DFT results

We ran r²SCAN+U on CuCrO$_{2}$ (R$\bar{3}$m, rhombohedral) and found that its phonon mean free path at 50% cumulative lattice thermal conductivity at 300 K (BTE, r2SCAN+U) is 117.9 nm and its four-phonon scattering fraction for heat-carrying modes at 300 K from the Boltzmann transport equation with r2SCAN+U is 16.6 %. When Hf$_{3}$MnCo$_{8}$ (R3m, rhombohedral) is calculated with r²SCAN, the magnetic moment per atom is 1.1 Bohr magnetons per atom. We ran r²SCAN on Lu$_{3}$GaO$_{6}$ (R$\bar{3}$, rhombohedral) and found that its theoretical density is 8.99 g/cc, its E$_{compound}$ − E$_{competing}$ phases is 27 meV/atom and its cohesive energy per atom is 6.69 eV/atom. We ran Meep, on r²SCAN on TaNb$_{3}$Ga$_{2}$C$_{2}$ (P3m1, trigonal) (gap: HSE06, wavelength: 193, period: 100, width: 30, height: 150) and found that its extinction ratio of the wire-grid polariser at a wavelength of 193 nm is 24.6 dB and its WGP transmittance at 193 nm is 32 %. When AsTe2 (C2) is calculated with rev-vdW-DF2, the E$_{form}$ is 0.0 eV/atom. We ran r²SCAN on MgZn$_{2}$N$_{2}$ (P$\bar{3}$m1, trigonal) and found that its frequency of the highest optical mode at q = 0 neglecting LO–TO splitting is 444 cm^-1, its frequency of the lowest-lying optical mode is 146 cm^-1 and its phonon ω$_{rms}$ is 290 cm^-1. We ran r²SCAN on Ca$_{6}$N$_{3}$I$_{2}$Br (P$\bar{3}$m1, trigonal) and found that its rigidity modulus is 38 GPa and its tensile modulus is 92 GPa. We ran r²SCAN+U on NiAu$_{2}$GeO$_{4}$ (P2/c, monoclinic) and found that its E$_{form}$ is -1.1 eV/atom.